- hydrogenated amorphous silicon carbide (SiC:H) with 42% H (modelled as Si40C44H60), reaction Si-H + H2O → Si-OH + H2 of one molecule with one Si-H bond, mean over 3 typical bonds: r²SCAN on r²SCAN+rVV10 geometries (remark: barely checked against measurements; the glass is a bond-switching model; probably about 0.2 eV too low, to judge by coupled cluster on molecules) transition-state energy relative to the gas-phase molecule and pristine glass 2.24 eV, E$_{act}$ with respect to the molecule's most favorable state next to the bond 2.33 eV
- wurtzite GaN (space group P63mc), B on Ga's site next to a vacancy of Ga, net spin 2 μB at charge +1 and 3 μB at charge 0: r2SCAN (remark: the same atoms are lower as another defect; may be a broken-symmetry spin state; the spin is unsure; such energies were too low in their lab check) vertical photoluminescence energy for electron capture at charge +1 1.94 eV, vertical excitation energy from the VBM to the defect level, initial charge state +1 0.43 eV
- polar Pca2₁ ZrO$_{2}$ containing Er on 6.25% of cation sites together with compensating O-site vacancies on 1.56% of O sites, (111) epitaxial film, 0% biaxial strain, alloy modeled by one Zr$_{30}$Er$_{2}$O$_{63}$ SQS: r²SCAN+rVV10 effective coordination number of Er 6.4, average bond distance of Er to its bonded neighbors 2.251 Å, effective coordination number of Zr 6.6, average bond distance of Zr to its bonded neighbors 2.144 Å, effective coordination number of O 3.4, average bond distance of O to its bonded neighbors 2.148 Å
- gas-phase reaction Hf(CH3)2Cp2 + cyclo[OSiH2OSiH2OSiH2OSiH2] → Hf(OSiH2OSiH2OSiH2OSiH2CH3)(CH3)Cp2, second reactant: a molecular model of a siloxane ring of four Si; surface modeled: silica: transition-state theory with Eckart tunneling on PW6B95-D3(BJ)//ωB97X-D3(BJ) (remark: not checked against measurements) log₁₀ of the second-order rate constant (cm³ molecule⁻¹ s⁻¹) in the infinite-pressure limit at 100 °C -25.9, log₁₀ of the second-order rate constant (cm³ molecule⁻¹ s⁻¹) in the infinite-pressure limit at 200 °C -24.3, log₁₀ of the second-order rate constant (cm³ molecule⁻¹ s⁻¹) in the infinite-pressure limit at 300 °C -23.2, log₁₀ of the second-order rate constant (cm³ molecule⁻¹ s⁻¹) in the infinite-pressure limit at 400 °C -22.4
- a-Al$_{2}$O$_{3}$ between two Mo(110) contacts (6.2 extra O/nm²), O atom (bonded to 3 Al at 1.76 to 2.03 Å; 2.7 Å from the defect's centre; 5.3 Å into the amorphous Al2O3 from the electrode's outer plane) at interstitial O (3.5 Å into the amorphous Al2O3 from the electrode's outer plane) in a stack: r2SCAN (remark: one small model of the interface; the stack has a lower, rebuilt form; includes a wider rearrangement of the stack) ground-state net Bader charge on the oxygen atom -1.71 e, screening charge (electrons gained) on the core-hole atom in bands within roughly 1 eV of E$_{F}$ 0.00
- Si(111):H with a single H on every topmost Si atom, F atom (in C5H3F6O2; bonded to C; one of 6 alike) of reacted hexafluoroacetylacetone (enol) (turned into C5H3F6O2 (with H from the slab, on Si)), coverage = 0.87/nm2: HSE06 ΔSCF on r²SCAN+rVV10 geometries (remark: not checked against measurements; other products may be lower) F 1s core-level shift vs. C-bonded F lying 1.34 Å from its non-hydrogen neighbour in gaseous Hhfac -1.75 eV
- amorphous SiO2 with 4.1 OH per nm², reaction [C2H3O2]* + HfCpCl3 → Cl* + [C2H3O2]Hf(C5H5)Cl2 (HfCpCl3 = trichloro(cyclopentadienyl)hafnium) at a full inhibitor layer of acetic acid (bound by AcOH + OH* → C2H3O2* + H2O; 3.4 per nm²), 1.45 nm² cell, gas at 10 Pa: transition-state theory on rev-vdW-DF2//r²SCAN+rVV10 (remark: not checked against measurements; one patch of a glass that a learned potential made; the slab has a lower form; with estimated vibrations) E$_{A}$ (Arrhenius) for volatile product desorption at 250 °C 0.87 eV, log10(k$_{des}$/s⁻¹) of the gaseous product at 250 °C 11.5
- reaction MoCp(CO)2(NO)(g) + 11/3 O3(g) → Mo(s) + 7 CO2(g) + 5/2 H2(g) + 1/2 N2(g): CCSD(T) with measured sublimation enthalpies ΔH(298 K) of reaction -31.82 eV
- reaction Ru(dmpd)* + O* → Ru(CH3C(CH)CHC(CH2)CH3)* + OH* on Ru(10-15), dmpd: 2,4-dimethylpentadienyl: rev-vdW-DF2 (remark: this method puts whole depositions too far uphill) reaction energy at infinite separation of the adsorbed species -0.08 eV
- SiH3OH adsorbed on Si-terminated Mo3Si(110): rev-vdW-DF2 d$_{min}$(Si–Mo), adsorbate Si to surface Mo 2.67 Å, shortest bond from adsorbate Si to surface Si 2.76 Å, d$_{min}$(H–Mo), adsorbate H to surface Mo 1.81 Å, O–H bond length in the adsorbate 0.97 Å, O–Si bond length in the adsorbate 1.66 Å, d$_{max}$(Si-H) within the adsorbate 1.72 Å
- the reaction Ti(CH3CH(CH3)O)2* → Ti(CH3CH(CH3)O)(CH3C(CH3)O)* + H* on Al-terminated γ-TiAl(110): harmonic transition-state theory on r²SCAN+rVV10//rev-vdW-DF2 (remark: the same calculation in rev-vdW-DF2 missed its lab check on barriers; the energy of spin polarization is rev-vdW-DF2's; the barrier may be too low, as DFT didn't follow the whole path; the slab's lower magnetic state isn't used) log10 of the forward rate coefficient in s⁻¹ at 200 °C 4.1, log10 of the forward rate coefficient in s⁻¹ at 300 °C 5.6, log10 of the forward rate coefficient in s⁻¹ at 400 °C 6.6, lg(k$_{rev}$/s⁻¹) at 300 °C, site-normalised, unit coverages 7.2
- gaseous SnHCl, name: chlorohydridotin: ωB97X-D3(BJ) harmonic vibrational frequency of mode 1 of 3 (ascending order) 362 cm⁻¹, harmonic vibrational frequency of mode 2 of 3 (ascending order) 618 cm⁻¹, harmonic vibrational frequency of mode 3 of 3 (ascending order) 1769 cm⁻¹
- CH$_{3}$CH* → CH$_{3}$* + CH* step on the Ni/Si-terminated NiSi(010) slab (bulk axes ordered b < a < c): harmonic transition-state theory on RPBE//rev-vdW-DF2 (remark: the surface itself rearranges) log10 of the forward rate coefficient in s⁻¹ at 200 °C -5.2, log10 of the forward rate coefficient in s⁻¹ at 300 °C -2.0, log10 of the forward rate coefficient in s⁻¹ at 400 °C 0.2, lg(k$_{rev}$/s⁻¹) at 300 °C, site-normalised, unit coverages -3.2
- silver (space group Fm$\bar{3}$m, no. 225), free-standing (100) slab, 0.62 nm thick,, number of atomic layers: 3, T: 300 K, transport axis: [001]: r2SCAN (remark: not checked against measurements) ballistic Landauer conductance per width 7.30 G₀/nm, ballistic conductance per unit cross-sectional area 0.918 ×10¹⁵ S/m², ballistic conductance per area normalized to the bulk value 1.07, conductivity normalised by its bulk value at the same constant τ 0.952
- amorphous In-Ga-Zn oxide (In:Ga:Zn = 1:1:4), Zn atom (bonded to 4 O; 3.26 Å from the defect) at an O vacancy (charge +2; the missing O was bonded to 1 In, 1 Ga and 1 Zn; nearest metals Ga at 1.9 Å, In at 2.1 Å, Zn at 2.3 Å, Zn at 3.2 Å and Zn at 3.3 Å): r2SCAN (remark: not checked against measurements; a learned potential made the glass; includes a lasting rearrangement of the glass; without the cell's charged background, about 0.2 eV higher per unit of positive charge; with the core hole its sign may differ) ΔE$_{B}$(Zn 1s, initial state) with respect to the pristine-film Zn average -0.02 eV, initial-state ΔBE(Zn 1s) vs. the same atom without the defect -0.06 eV
- clean TiN(100) surface, thiophene adsorbed, 1.16 nm² supercell, gas pressure 10 Pa: transition-state theory on r²SCAN+rVV10 (remark: not checked against measurements) log10(equilibrium coverage) of the molecularly adsorbed species at 250 °C, as a fraction of sites and with reactions neglected -1.8